Crystal; Space group; Case; Theory; Remark; Result
monoclinic TiHfO; P2/m, #10; -; MACE-MPA-0 (machine-learned potential); -; volume 13.8 Å³ per atom
orthorhombic Al₃Ir; Pnma, #62; (110) surface plane, 7.8 Å slab; DFT (PBEsol); -; work function 4.36 eV
Sc6Sb5Se; C2/m; (010) surface, 12.2 Å film; HSE06 hybrid DFT; -; calculated band gap 0.00 eV
orthorhombic TiZrAs₂Te₂; Imm2, #44; neutral antisite tellurium on the titanium sublattice, 30-atom host supercell; r²SCAN+SOC; -; density of states within about 0.4 eV of the Fermi level 0.281 states/eV per atom
tetragonal AgPd₂V; P4/mmm, #123; (110) surface plane, 5.9 Å slab; r2SCAN meta-GGA; -; calculated band gap 0.00 eV
Ba4SrB3N6; Im-3m; neutral O interstitial, 28-atom cell, from the pure elements; HSE06 hybrid DFT; doubtful: it includes the strain energy of another functional's geometry; formation energy -5.92 eV
triclinic HgAgF₆; P1̄, #2; -; SOGGA11; -; density of states within about 0.4 eV of the Fermi level 0.267 states/eV per atom
tetragonal W₅MoSi₂; P4̄m2, #115; -; r²SCAN-L; -; calculated band gap 0.00 eV
trigonal Nb₄Pb₂Sr₃O₁₅; P3m1, #156; -; r2SCAN meta-GGA; -; volume 13.4 Å³ per atom
orthorhombic Ru₂Cl₅I; Amm2, #38; neutral chlorine monovacancy (site 1 of 3), relative to the pure elements, supercell of 32 atoms; HSE06+D3(BJ); doubtful: it includes the strain energy of another functional's geometry; formation energy 2.24 eV
tetragonal InPt₄Pd₄; I4/mmm, #139; -; SevenNet-0 (machine-learned potential); -; "elastic constant C44 73.94 GPa; highest zone-centre vibration of the computed cell 151.4 cm⁻¹; energy of mixing from Pt8In and Pd8In in the I4/mmm structure -19.24 meV/atom; Poisson's ratio (Hill average) 0.400; longitudinal speed of sound in a polycrystal 3.995 km/s; transverse speed of sound in a polycrystal 1.630 km/s"
hexagonal CoW; P6₃/mmc, #194; (101̄0) surface plane, 12.4 Å slab; HSE06 hybrid DFT; -; work function 4.80 eV
WRhPt; I4mm; (110) surface, 9.7 Å film; r2SCAN meta-GGA; -; work function 4.89 eV
rhombohedral InNa₃Cl₆; R3, #146; neutral chlorine self-interstitial, 30-atom host supercell; HSE06 hybrid DFT; -; "calculated widest gap near the Fermi level 2.410 eV; calculated gap between filled and empty levels 2.410 eV; net spin moment of the cell 1 μB; largest spin moment on one atom 0.435 μB"
monoclinic Ni₅Pd₂Pt₂; C2/m, #12; (001) surface plane, 11.0 Å slab; DFT (PBEsol); -; surface energy 2.05 J/m²
In4GaScN6; Pmm2; -; HSE06 hybrid DFT; -; calculated band gap 1.52 eV
Zr4CrZn3; P4/mmm; (110) surface, 9.3 Å film; HISS; -; calculated band gap 0.00 eV
monoclinic Cu₄Yb₃Si₄; C2/m, #12; arsenic replacing silicon (6-fold site), substituted fraction x = 1/12; DFT (PBEsol); doubtful: two programs disagree under PBEsol; density of states within about 0.4 eV of the Fermi level 3.387 states/eV per atom
hexagonal In₂Mg₃Ca₃; P6̄2m, #189; (101̄0) surface plane, 13.9 Å slab; DFT (PBEsol); -; density of states within about 0.2 eV of the Fermi level 0.778 states/eV per atom
K2SiH6; P-3m1; (11-20) surface, 5.3 Å film; HSE06 hybrid DFT; -; "distance between the film's outermost nuclei 4.431 Å; shortest distance between two atoms 1.552 Å"
hexagonal GaV₄C₃; P6₃/mmc, #194; sulfur replacing carbon (site 1 of 2), 5.56% S-doped; r2SCAN meta-GGA; -; "lattice constant a 2.945 Å; lattice constant c 22.52 Å; mean distance from the doped site to its 6 nearest neighbours 2.297 Å; change in volume per atom 2.271 %"
tetragonal Au₃TiMg₂; P4/mmm, #123; (101) surface plane, 6.0 Å slab; DFT (PBEsol); -; work function 3.89 eV
orthorhombic ZrCuTlSe₃; Cmcm, #63; (110) surface plane, 7.4 Å slab; HSE06 hybrid DFT; -; electron affinity 3.64 eV
trigonal Sn₃TaS₂Se₆; P3m1, #156; neutral tantalum monovacancy, 48-atom host supercell; rVV10; -; density of states within about 0.4 eV of the Fermi level 0.273 states/eV per atom
MgMn2Rh3; P4/mmm; -; HSE06 hybrid DFT; -; magnetic moment 1.64 μB per atom
tetragonal Ru₄Nb₃Ta; P4/mmm, #123; (110) surface plane, 10.7 Å slab; DFT (PBEsol); -; calculated band gap 0.00 eV
tetragonal NiIr₆Ru; P4/mmm, #123; neutral antisite iridium on the nickel sublattice, 32-atom host supercell; HSE06 hybrid DFT; -; density of states within about 0.4 eV of the Fermi level 0.728 states/eV per atom
monoclinic HgCd₃S₃Se; Cm, #8; (010) surface plane, 8.4 Å slab; DFT (PBEsol); -; ionization energy 5.91 eV
In6Ga2PtO8; Fm-3m; -; HISS+SOC; -; "longitudinal speed of sound in a polycrystal 5.655 km/s; transverse speed of sound in a polycrystal 2.941 km/s; elastic Debye temperature 401.9 K"
tetragonal HgLi₂SiSe₄; I4̄2m, #121; -; r2SCAN meta-GGA; -; hole mass (harmonic mean over directions) 1.314 m_e
Li2O; Fm-3m; Pd substituting for Li, 1 in 32; PBEsol+U; -; "net spin moment of the cell 1 μB; largest spin moment on one atom 0.608 μB"
Ru4Ir4Co; I4/mmm; -; PET-OMat-S (machine-learned potential); -; formation energy 0.01 eV per atom